Computed values

compound; space group; method; remark; result
hexagonal dirubidium hexafluoromanganate; -; r2SCAN+U; the magnetic order is undecided; "largest atom-resolved magnetic moment 2.50 μ_B; saturation magnetic polarisation J_s 0.24 T; FM stabilisation energy against the most favourable competing order 0.0 meV per magnetic atom"
CsAuGa; Cmce; r2SCAN meta-GGA; -; "mass per unit volume 6.74 g/cc; energy of cohesion 2.54 eV/atom; density of states at the Fermi energy 0.272 per eV per atom"
Li₂ErYTe₄; R-3m, no. 166; r2SCAN+rVV10; -; formation enthalpy -1.52 eV/atom
Ta4AsTe5; C2/m; r2SCAN+rVV10; -; formation enthalpy -0.41 eV/atom
Nd₂CoPtO₆; P2₁/c, no. 14; r2SCAN+U; 4f moments left out; "largest atom-resolved magnetic moment 2.55 μ_B; saturation magnetic polarisation J_s 0.00 T; FM stabilisation energy against the most favourable competing order -1 meV per magnetic atom"
NbS₂Br₂; C2/m, no. 12; HSE06+D3; -; formation enthalpy -0.96 eV/atom
antimonous chloride; Pnma, no. 62; DD-RSH-CAM with spin-orbit coupling; -; calculated energy band gap 5.62 eV
NaVF₃; R-3c, no. 167; r2SCAN+U+rVV10; -; "largest atom-resolved magnetic moment 2.25 μ_B; saturation magnetic polarisation J_s 0.00 T; FM stabilisation energy against the most favourable competing order -9 meV per magnetic atom"
lutetium orthotantalate; P2₁/c, no. 14; r2SCAN meta-GGA; -; formation enthalpy -3.46 eV/atom
Ca4Bi2As; I4/mcm; DFT (PBE); -; "mass per unit volume 5.00 g/cc; energy of cohesion 3.10 eV/atom; density of states at the Fermi energy 0.55 per eV per atom"
LaB₂N₃; I-42d, no. 122; a learned potential, on a structure that the potential relaxed and DFT didn't; -; "MLIP-relaxed volume (no DFT relaxation) 11.25 Å3/atom; E_f (MLIP energy and geometry, not DFT-relaxed) -1.201 eV/atom; MLIP energy above competing phases (MLIP-relaxed structure, no DFT relaxation) 234 meV/atom"
Mg₄Ni₂GeO₈; I4/mmm, no. 139; r2SCAN+U; -; calculated minimum vertical gap between the valence and conduction bands 4.07 eV